Calculated properties

Within DFT-PBEsol, O-deficient t-ZrO2 (P42/nmc) with 1.56% of O sites vacant and uncompensated (epitaxially matched to polar-phase (111) at 0% in-plane biaxial strain, oriented to minimize its own energy, Zr32O63 cell) (remark: not checked against measurements) is found to have a mean optical dielectric constant of 5.82.
CoSi2(111)-Si surface carrying an atomic N adlayer (1.12 nm² surface supercell) was studied in RPBE//rev-vdW-DF2 (remark: not checked against measurements; the surface itself rearranges; lies above a mixture of thinner and denser layers in rev-vdW-DF2; may be far too high, as forms that rebuild the surface were set aside), where its mean formation energy per adsorbate at 8.1 per nm², against N2(g) equals 0.42 eV and its mean formation energy per adsorbate at 9.9 per nm², against N2(g) equals 0.17 eV.
Cu on Mo's site at the ⟨100⟩ edge dislocation in Mo (Im-3m) (⟨100⟩(011) slip system, dislocation line along ⟨011⟩, one defect every 8.9 Å along the dislocation) was studied in DFT-PBEsol (remark: the same calculation in r2SCAN missed its lab check in other metals), where its defect–dislocation binding energy, positive for attraction equals 1.66 eV.
W_In-H complex near the a-HfO2/a-In3GaZn2O8 interface (in the amorphous In3GaZn2O8, 1.3 Å away from interface 1) was studied in hybrid DFT (HSE06) (remark: one site in one model; one charge is only metastable; the glass itself may hold the carrier; includes a wider rearrangement of the stack; its depth differs with its charge; this method missed its lab check), where its ε(+4/+3) − E_VBM, a-In3GaZn2O8 equals 2.43 eV, its ε(+3/+2) − E_VBM, a-In3GaZn2O8 equals 2.91 eV and its ε(+3/+1) − E_VBM, a-In3GaZn2O8 equals 2.64 eV.
Within PBE0-D3(BJ), the gas-phase reaction BMe3(NCMe) → BMe3 + MeCN (NCMe: acetonitrile) is found to have a B-N internuclear distance to the outgoing ligand in the undissociated reactant of 1.594 Å, a sum of Wiberg-Mayer bond orders to the leaving ligand of 0.73, a relaxed bond force constant k_relaxed for the bond that dissociates of 132 N/m, a total Bader charge of the departing ligand in the reactant complex of -0.03 e and a bond snapping energy (electronic, unrelaxed fragments) of 104 kJ mol⁻¹.
a two-atom system of uncharged Mo and Os in free space (lowest electronic state found, relative to the separated-atom limit) was studied in scalar-relativistic PBE0 (remark: not checked against measurements; lacks spin-orbit coupling, which matters here), where its interaction energy ΔE_int at 1.8 Å equals -1.348 eV and its interaction energy ΔE_int at 2 Å equals -2.675 eV.
a two-atom system of uncharged Co and La in free space (lowest-energy electronic solution found, head-on encounter, energy as E_CM) was studied in scalar-relativistic CCSD(T) (remark: not checked against measurements), where its minimum interatomic separation R_min in a collision at 100 eV equals 1.058 Å, its minimum interatomic separation R_min in a collision at 300 eV equals 0.854 Å, its minimum interatomic separation R_min in a collision at 1000 eV equals 0.629 Å and its minimum interatomic separation R_min in a collision at 3000 eV equals 0.4522 Å.
The reaction [C2H3O2]* + Ru(EtCp)2 → EtCp* + [C2H3O2]Ru(EtCp) (Ru(EtCp)2 = bis(ethylcyclopentadienyl)ruthenium) at a full inhibitor layer of acetic acid (bound by AcOH + OH* → C2H3O2* + H2O; 3.4 per nm²), less one molecule per cell, on amorphous SiO2 film surface with an areal OH density of 4.1/nm² (1.45 nm² slab cell, gas phase at 10 Pa) was studied in transition-state theory on optB88-vdW//r2SCAN+rVV10 (remark: not checked against measurements; from a constrained structure, not a true saddle; one patch of a glass that a learned potential made; the slab has a lower form; with estimated vibrations), where its log10(r_net / s⁻¹) per site at 150 °C, competing reactions neglected equals -26.8, its log10(r_net / s⁻¹) per site at 250 °C, competing reactions neglected equals -21.9 and its log10(r_net / s⁻¹) per site at 350 °C, competing reactions neglected equals -18.9.